* bond scission of adsorbed BCl3 that gives BCl2* and Cl* on rhodium (100): rev-vdW-DF2 (remark: not checked against measurements) surface reaction energy ΔE, each adsorbate in its own cell -1.01 eV
* wurtzite AlN with Mg on 16.7% of the cation sites and Si on 16.7% of the cation sites, (0001) film at -2% biaxial strain, one quasi-random Al32Mg8Si8N48 cell, lowest unconstrained path found for polarization reversal in 48 formula units: LDA (remark: not checked against measurements) polarisation switching barrier 90.8 meV per formula unit
* 6-atom Rh cluster on CH3-terminated Si(111), with one CH3 per top-layer Si atom, most favorable adsorption geometry found, cluster unreacted with the surface: PBEsol (remark: the same calculation in r2SCAN+rVV10 missed its lab check; may include a change of the surface itself; an atom lies within the surface; the lowest form lies wholly beneath the top layer; a cluster reacted with the surface in this method; the flat form isn't level) Eb/n relative to isolated adatoms (positive = attractive) 0.90 eV, binding energy of one atom to the rest of the adsorbed cluster, relative to an isolated adatom (positive if bound) 1.11 eV
* SiHCl3 on the Si-terminated tetragonal MoSi2(112) surface at an initial Br coverage of 6.5 atoms/nm², in-plane cell area 1.24 nm²: rev-vdW-DF2 (remark: this method missed its lab check on clean surfaces; the surface itself rearranges; the layer rearranges into a lower form than its reference) adsorption energy E_ads (negative = bound) -0.30 eV, adsorption energy difference from the bare surface (positive if weaker) 0.10 eV
* Re_Ta substitutional defect in amorphous Ru37Ta37N26, averaged over the different sites: r²SCAN (remark: not checked against measurements; a learned potential made the glass; only 1 site gave a value; sites were chosen for an easy hop of the host's atom) binding energy to a neighboring Ta vacancy (positive = attractive) -0.07 eV, Q − Q_self for the vacancy hop, with Ta as the self-diffusing atom (barrier difference less binding) 0.09 eV
* the gas-phase ligand exchange Ti(CH3)2Cl2 + Al(CH3)3 → Ti(CH3)3Cl + Al(CH3)2Cl: transition-state theory with Eckart tunneling on r²SCAN-D4//ωB97X-D3(BJ) (remark: not checked against measurements; a lower saddle may exist; overstated, as the saddle lies below the reactants) log₁₀ of the rate coefficient in cm³ molecule⁻¹ s⁻¹ at 100 °C in the high-pressure limit -12.2, log₁₀ of the rate coefficient in cm³ molecule⁻¹ s⁻¹ at 200 °C in the high-pressure limit -12.7, log₁₀ of the rate coefficient in cm³ molecule⁻¹ s⁻¹ at 300 °C in the high-pressure limit -13.0, log₁₀ of the rate coefficient in cm³ molecule⁻¹ s⁻¹ at 400 °C in the high-pressure limit -13.3
* Ni(111) (clean surface), ordered monolayer of the sulfonic acid C8H18O3S (R-SO3H → RSO3* + ½ H2, R = octyl), surface density 3.85 molecules per nm², 1 in each cell: BEEF-vdW on rev-vdW-DF2 geometries (remark: not checked against measurements; uncertain by about 0.2 μB) spin moment change Δms of the FM slab on coating 0.2 μB per molecule
* bare monoclinic ZrO2(001) substrate, ordered monolayer of the alcohol C10H5F17O (R-OH → RO* + H*, R = 1H,1H,2H,2H-perfluorodecyl, H* on a surface anion), surface density 3.73 molecules per nm², 1 in each cell: BEEF-vdW on rev-vdW-DF2 geometries (remark: not checked against measurements; the surface may rebuild to a lower form) monolayer formation energy per molecule from the uncoated substrate and the vapor (negative values favorable) -2.17 eV
* O vacancy near the o-Hf0.5Zr0.5O2(100)/a-Al2O3 interface, 0.7 Å from interface 1 in a-Al2O3, coordinated by 2 Al and 1 Hf: TASK (remark: one site in one model; the same calculation in HSE06 missed its lab check) ε(+1/0) − E_VBM (orthorhombic Hf0.5Zr0.5O2) 4.41 eV
* tetragonal zirconium orthosilicate (I41/amd), C substituting for O (C_O): G0W0@r²SCAN + r²SCAN relaxation energies (remark: the host's gap may be too narrow; not converged with the cell's size; not checked against measurements) ε(−1/−2) − Ev 4.71 eV
* cubic BN (F-43m) with O/(O+N) = 1.56% (1.3×10²¹ cm⁻³), periodic neutral impurities, r2SCAN lattice of the undoped host, spin-orbit coupling neglected: r²SCAN (remark: not checked against measurements) Fermi level position above the CBM (pristine host, same electron density, compensating jellium) 0.481 eV
* second transition state in the aqueous cleavage of the Si-O bond of Si(OSiH3)(OH)F-OSiH3 (a cluster model of SiO2) by HF with H3PO4, 3 further explicit waters, etchant at 1 mol/L, its parts already together, associative path; at this point: H transfer: B3LYP-D4/C-PCM Si–O distance to the leaving group 1.810 Å, magnitude of the imaginary vibrational frequency 520 1/cm
* splitting of surface-bound SiH2Cl2 into surface-bound SiHCl2 and one hydrogen adatom on the Si termination of C54-TiSi2(111) precovered with C6H6 at an areal density of 1.7 nm⁻², in-plane cell area 1.82 nm²: harmonic transition-state theory on RPBE//rev-vdW-DF2 (remark: it may split as it lands; the reactant is unbound in this method, so this means little) log₁₀ of the forward rate constant kf (s⁻¹) at 200 °C 12.8, log₁₀ of the forward rate constant kf (s⁻¹) at 300 °C 12.9, log₁₀ of the forward rate constant kf (s⁻¹) at 400 °C 12.9
* amorphous In-Ga oxide (In:Ga = 1:1), In atom (bonded to 5 O; 3.90 Å from the defect) at an O vacancy with one H 2.6 Å away (charge -1; as H on metal; the missing O was bonded to 2 In and 1 Ga; the metals nearest to the vacant site are Ga at 1.6 Å, In at 1.9 Å, In at 2.0 Å, Ga at 3.6 Å and In at 3.7 Å): LAK on r²SCAN geometries (remark: such values missed their lab check, which had only other elements; a learned potential made the glass; metals trap two of the electrons, and in HSE06 such forms are almost never as stable as charge +1) C_Q (e²qQ/h) of ¹¹⁵In -156 MHz
* adsorbed C2H4 on Al/Ru-terminated RuAl(110): rev-vdW-DF2 nearest-neighbour C_ads–Ru_surf distance 2.16 Å, nearest-neighbour C_ads–Al_surf distance 2.47 Å, nearest-neighbour H_ads–Ru_surf distance 2.00 Å, longest C-H bond length in the adsorbate 1.15 Å, intra-adsorbate C–C bond length 1.45 Å
* free-standing SnO2(001) (α-PbO2-type parent phase, Pbcn, No. 60, thickness of 2 cation layers), indices based on a 4.7 × 5.7 × 5.2 Å unit cell, bare surfaces: one-shot HSE06 on r²SCAN+rVV10 orbitals and geometries (remark: not checked against measurements) parent-crystal energy referenced to the bulk P42/mnm rutile phase 59.5 meV per cation
* α-PdCl2(110), reaction Pd(OH)* + Cl* → Pd vacancy + PdCl(OH)(g) at a top Pd atom (originally bonded to 4 Cl), surface area of 1.55 nm² per cell: RPBE//r²SCAN+rVV10 (remark: not checked against measurements; another spin state is close in energy) etch product desorption energy 2.43 eV
* In2O3 (cubic, Ia-3) with a substitutional La content of 4.8×10²⁰/cm³ (1.56% of In lattice sites), ordered neutral dopants, site CN = 6 (O neighbors), undoped-host lattice (r2SCAN), site sym. 2, w/o SOC: TASK on r²SCAN geometries (remark: the same calculation in HSE06 missed its lab check; another form is close in energy, and other methods may prefer it) theoretical Eg(doped) − Eg(undoped), taken between host-like band edges 0.066 eV
* reaction Al(N(CH3)2)(Cp)* → Al(N(CH3)2)* + (Cp)* on Al-terminated NiAl(100): RPBE//rev-vdW-DF2 (remark: an adsorbate's ring lies on the surface, and has nearly left its metal; the saddle is mainly another motion than the bond's breaking) Ea from the adsorbed reactant 0.83 eV
* hexagonal lanthanum(III) oxide (P-3m1), Bi substituting for La (Bi_La), charge +1, spin 1/2, about C3v symmetry, nucleus: O with 1 Bi at 2.14 Å and 3 La at 2.42 to 2.43 Å, 2.75 Å from the atom with the most spin: HSE06 (remark: this charge is never the stable one) oxygen-17 hyperfine interaction tensor eigenvalue closest to zero 3.86 MHz, principal component of A(¹⁷O) with the second-largest magnitude 6.19 MHz, oxygen-17 hyperfine interaction tensor eigenvalue farthest from zero 6.19 MHz, core contribution to the ¹⁷O Fermi contact term -0.25 MHz
* the reaction AlCl3* → AlCl2* + Cl* on Al-terminated Al3Ta(110) precovered with 5.7 I per nm², 1.4 nm² cell: optB88-vdW//rev-vdW-DF2 (remark: the same calculation in rev-vdW-DF2 missed its lab check on clean surfaces' barriers; it binds differently on the clean surface) ΔEa,app (covered − clean), with gas-phase reference states 1.14 eV
* adsorbate-free Mo (110) facet, surface Mo atom (bonded to 10 Mo, and to C of the adsorbate; 0.1 Å above the adsorbate-free surface's top heavy atom) beside intact adsorbed CF2, at a coverage of 0.89/nm²: r²SCAN+rVV10 (remark: at best metastable, as a reacted form is lower) shortest Mo–Mo bond 2.66 Å, maximum Mo–Mo bond length 3.19 Å, d(Mo–C_ads) 2.06 Å
* rhombohedral bismuth triselenide (R-3m), interstitial Fe atom (Fe_i), chemical potentials referenced to the elemental phases: rev-vdW-DF2 with HSE06 band edges (remark: a lower state may be missing; not checked against measurements) formation energy (EF = Eg/2) 0.65 eV, favored charge state for the Fermi level at the gap center 3 e
* gas-phase abstraction Ti(N(CH3)2)2Cl2 + CH3 → Ti(CH3NCH2)(N(CH3)2)Cl2 + CH4: transition-state theory with Eckart tunneling on r²SCAN-D4//ωB97X-D3(BJ) (remark: not checked against measurements) log₁₀ of the rate coefficient in cm³ molecule⁻¹ s⁻¹ at 100 °C in the high-pressure limit -15.2, log₁₀ of the rate coefficient in cm³ molecule⁻¹ s⁻¹ at 200 °C in the high-pressure limit -14.9, log₁₀ of the rate coefficient in cm³ molecule⁻¹ s⁻¹ at 300 °C in the high-pressure limit -14.6, log₁₀ of the rate coefficient in cm³ molecule⁻¹ s⁻¹ at 400 °C in the high-pressure limit -14.4